First-principles data

S2 Sc1 Y1 in #123 was studied in PET-OMAD-S (machine-learned potential), where its Voigt–Reuss–Hill shear modulus equals 46.41 GPa, its E_Hill equals 120.4 GPa, its frequency of the highest optical mode at Γ in the computed cell equals 348.0 1/cm, its mixing energy relative to YS and ScS in the Fm-3m structure equals 38.84 meV/atom, its Poisson's ratio (Voigt–Reuss–Hill average) equals 0.297 and its longitudinal sound speed in the polycrystalline material equals 6.070 km/s. Within DFT (LDA), ScBrI2 in C2/m is found to have a Voigt–Reuss–Hill shear modulus of 13.61 GPa, an E_Hill of 33.85 GPa and a Poisson's ratio (Voigt–Reuss–Hill average) of 0.244. MgGeN2 (magnesium germanium nitride) in #122 was studied in SevenNet-0 (machine-learned potential), where its Voigt–Reuss–Hill shear modulus equals 72.28 GPa, its E_Hill equals 186.5 GPa, its stiffness matrix element C11 equals 217.2 GPa, its stiffness matrix element C12 equals 105.5 GPa, its stiffness matrix element C13 equals 126.0 GPa and its stiffness matrix element C33 equals 182.3 GPa. Within DFT-PBEsol, BeAg2TiSe4 in I-4 is found to have a Voigt–Reuss–Hill shear modulus of 12.79 GPa, an E_Hill of 35.99 GPa, a stiffness matrix element C11 of 78.22 GPa, a stiffness matrix element C12 of 58.96 GPa and a stiffness matrix element C13 of 57.51 GPa. Cr1 Hf1 Pt4 in #47 was studied in DFT-r2SCAN (remark: not the ground state; doubtful), where its Voigt–Reuss–Hill shear modulus equals 57.56 GPa, its E_Hill equals 157.6 GPa, its Poisson's ratio (Voigt–Reuss–Hill average) equals 0.369, its longitudinal sound speed in the polycrystalline material equals 3.965 km/s, its polycrystalline transverse sound velocity equals 1.806 km/s and its Debye temperature (elastic) equals 241.2 K. Within DFT-r2SCAN, ordered Mg3Ta0.5Nb0.5N3 in #38 is found to have a Voigt–Reuss–Hill shear modulus of 54.25 GPa, an E_Hill of 139.7 GPa, a frequency of the highest optical mode at Γ in the computed cell of 853.8 1/cm, a mixing energy relative to Mg3TaN3 and Mg3NbN3 in the Cmcm structure of 0.039 meV/atom, a Poisson's ratio (Voigt–Reuss–Hill average) of 0.287 and a longitudinal sound speed in the polycrystalline material of 6.314 km/s. Within DFT-PBEsol, Al1 La1 S1 Se1 in #6 is found to have a Voigt–Reuss–Hill shear modulus of 39.91 GPa, an E_Hill of 100.1 GPa, a Poisson's ratio (Voigt–Reuss–Hill average) of 0.254, a longitudinal sound speed in the polycrystalline material of 4.902 km/s and a polycrystalline transverse sound velocity of 2.817 km/s. Within MACE-MPA-0 (machine-learned potential), Co2 Ga2 La1 in #139 is found to have a Voigt–Reuss–Hill shear modulus of 33.59 GPa, an E_Hill of 89.01 GPa, a stiffness matrix element C11 of 130.7 GPa, a stiffness matrix element C12 of 53.62 GPa, a stiffness matrix element C13 of 67.66 GPa and a stiffness matrix element C33 of 124.6 GPa. Within PET-OMAD-S (machine-learned potential), Cu4TiTeS3 in Cm is found to have a Voigt–Reuss–Hill shear modulus of 34.52 GPa, an E_Hill of 90.18 GPa, a frequency of the highest optical mode at Γ in the computed cell of 440.4 1/cm, a mixing energy relative to Cu4TiS4 and Cu4TiTe4 in the I-42m structure of 13.91 meV/atom, a Poisson's ratio (Voigt–Reuss–Hill average) of 0.306 and a longitudinal sound speed in the polycrystalline material of 4.796 km/s. Within DFT-PBEsol, C3 Ga4 in #166 is found to have a Voigt–Reuss–Hill shear modulus of 102.3 GPa, an E_Hill of 249.3 GPa, a stiffness matrix element C11 of 323.2 GPa, a stiffness matrix element C12 of 108.3 GPa and a stiffness matrix element C13 of 55.88 GPa. Al2 Nb1 Ti3 W2 in #107 was studied in PET-OMAD-S (machine-learned potential), where its Voigt–Reuss–Hill shear modulus equals 65.03 GPa, its E_Hill equals 170.2 GPa, its frequency of the highest optical mode at Γ in the computed cell equals 334.8 1/cm, its mixing energy relative to Ti2WAl and Nb2WAl in the P4/mmm structure equals -13.67 meV/atom, its Poisson's ratio (Voigt–Reuss–Hill average) equals 0.309 and its longitudinal sound speed in the polycrystalline material equals 5.244 km/s. Within PET-OMat-S (machine-learned potential), Fe1 Ni1 Zr4 in #123 is found to have a Voigt–Reuss–Hill shear modulus of 34.99 GPa, an E_Hill of 95.14 GPa, a stiffness matrix element C11 of 191.6 GPa, a stiffness matrix element C12 of 72.94 GPa, a stiffness matrix element C13 of 84.58 GPa and a stiffness matrix element C33 of 152.6 GPa.